α-Ga2O3 [R-3c], P on O's site, charge +5, P relaxed off the site, like an interstitial beside a vacancy; DFT-PBEsol; smallest eigenvalue of the on-site force-constant matrix of P: 5.0 eV/Å²; intermediate principal on-site spring constant k_mid of phosphorus: 33.4 eV/Å²; maximum principal value of the onsite force-constant tensor Φii of the phosphorus atom: 45.7 eV/Å²